First-principles data

With PBEsol, we obtain for MgCdHg₂Se₄ [I-42m] (+3% (110) biaxial strain, out-of-plane dimension fixed) an E(ε) − E(0) of 16.15 meV/atom and a mean in-plane stress σ∥ (positive = tensile) of 2.960 GPa.
With vdW-DF3-opt2, we obtain for Ba₂Ru₂AsPF₂ [Imma] ([100]–[001] shear strain: +4.5%) an E(ε) − E(0) of 4.978 meV/atom and a shear stress component of 1.776 GPa.
With r²SCAN+rVV10, we obtain for CuNCO [Cm] (uniaxial [010] strain of +3.6%, laterally clamped) an E(ε) − E(0) of 2.117 meV/atom and a uniaxial stress (+ tensile, − compressive) of 1.399 GPa.
Calculations on alpha-tellurium dioxide (uniaxial strain ε = +1% along [001]) with SevenNet-0 (machine-learned potential) yield an E(ε) − E(0) of 0.240 meV/atom and a uniaxial stress (+ tensile, − compressive) of 0.463 GPa.
Calculations on ordered GaI₀.₅Br₀.₅ [C2/m] (-1.6% equibiaxial strain in (001)) with r²SCAN+D3(BJ) yield an E(ε) − E(0) of 2.968 meV/atom and a mean in-plane stress σ∥ (positive = tensile) of -0.857 GPa.
With SevenNet-0 (machine-learned potential), we obtain for Al₂Ga₃N₃As₂ [C2] (+1.5% equibiaxial strain in (001)) an E(ε) − E(0) of 2.166 meV/atom and a mean in-plane stress σ∥ (positive = tensile) of 1.510 GPa.
Calculations on Co7Ni5 [Pmm2] (+3% uniaxial strain along [001], other dimensions held) with HISS (remark: doubtful) yield an E(ε) − E(0) of -26.08 meV/atom and a uniaxial stress (+ tensile, − compressive) of 4.473 GPa.
With MACE-MPA-0 (machine-learned potential), we obtain for IrNi₇ [Fm-3m] (uniaxial strain ε = -1.5% along [001]) an E(ε) − E(0) of 1.437 meV/atom and a uniaxial stress (+ tensile, − compressive) of -2.627 GPa.
Calculations on BaCa3Rh6Cu2 [R3m] (-2.4% uniaxial strain along [0001]) with MACE-MPA-0 (machine-learned potential) yield an E(ε) − E(0) of 4.325 meV/atom and a uniaxial stress (+ tensile, − compressive) of -3.125 GPa.
Calculations on Ti₅VAg₈ [Cmmm] (-2.4% equibiaxial strain in (001)) with SevenNet-0 (machine-learned potential) (remark: not the ground state) yield an E(ε) − E(0) of 10.16 meV/atom and a mean in-plane stress σ∥ (positive = tensile) of -4.173 GPa.
With PET-MAD-S 1.6 (machine-learned potential), we obtain for CsPtF₆ [R-3m] (uniaxial [1-100] strain of -3%, laterally clamped) an E(ε) − E(0) of 2.117 meV/atom and a uniaxial stress (+ tensile, − compressive) of -1.309 GPa.
Calculations on ZnCN₂ (zinc cyanamide) [R-3m] (uniaxial strain ε = +1% along [1-100]) with vdW-DF2 yield an E(ε) − E(0) of 0.480 meV/atom and a uniaxial stress (+ tensile, − compressive) of 1.179 GPa.
With r²SCAN, we obtain for MgCd₄S₃Te₂ [R3m] (uniaxial [0001] strain of +3%, laterally clamped) an E(ε) − E(0) of 5.982 meV/atom and a uniaxial stress (+ tensile, − compressive) of 2.396 GPa.
With r²SCAN+rVV10, we obtain for C4Cl4S3 [P-1] (+0.75% biaxial strain in the (001) plane) an E(ε) − E(0) of 0.184 meV/atom and a mean in-plane stress σ∥ (positive = tensile) of 0.165 GPa.
Calculations on W₇Co₆ [R-3m] (-2.4% equibiaxial strain in (10-10)) with EAM (force field) yield an E(ε) − E(0) of 19.64 meV/atom and a mean in-plane stress σ∥ (positive = tensile) of -9.543 GPa.
With r²SCAN, we obtain for Sc2GeO5 [C2/c] (+1% uniaxial strain along [010]) an E(ε) − E(0) of 0.741 meV/atom and a uniaxial stress (+ tensile, − compressive) of 1.877 GPa.
With MACE-MPA-0 (machine-learned potential), we obtain for BaCaMnO4 [I4mm] (+1% uniaxial strain along [001]) an E(ε) − E(0) of 0.326 meV/atom and a uniaxial stress (+ tensile, − compressive) of 0.713 GPa.
With r²SCAN, we obtain for Cs₂PbTe₂ [Ibam] (-1.2% equibiaxial strain in (001)) an E(ε) − E(0) of 1.410 meV/atom and a mean in-plane stress σ∥ (positive = tensile) of -0.347 GPa.
Calculations on Al₈C₂S₇O [Cm] (+1.5% equibiaxial strain in (010)) with MS-PBEl yield an E(ε) − E(0) of 2.895 meV/atom and a mean in-plane stress σ∥ (positive = tensile) of 1.674 GPa.
Calculations on NaBa3Ta2O9 [P-3m1] (+1.8% shear strain between [1-100] and [11-20]) with CHGNet 0.3.0 (machine-learned potential) yield an E(ε) − E(0) of 0.521 meV/atom and a shear stress component of 0.761 GPa.
With PET-OMat-S (machine-learned potential), we obtain for RuPtCoAl₃ [P4mm] (-3% equibiaxial strain in (001)) an E(ε) − E(0) of 22.82 meV/atom and a mean in-plane stress σ∥ (positive = tensile) of -8.873 GPa.
With PET-OMAD-S (machine-learned potential), we obtain for Nb₇C₂N₅ [Immm] (-1% equibiaxial strain in (010)) an E(ε) − E(0) of 4.327 meV/atom and a mean in-plane stress σ∥ (positive = tensile) of -6.761 GPa.
Calculations on rock salt niobium(IV) carbide ([110]–[001] shear strain: +3.38%) with r²SCAN yield an E(ε) − E(0) of 7.062 meV/atom and a shear stress component of 6.083 GPa.
With CHGNet 0.3.0 (machine-learned potential), we obtain for CrBi4Te7 [C2/m] (+1.6% biaxial strain in the (010) plane) an E(ε) − E(0) of 1.039 meV/atom and a mean in-plane stress σ∥ (positive = tensile) of 0.315 GPa.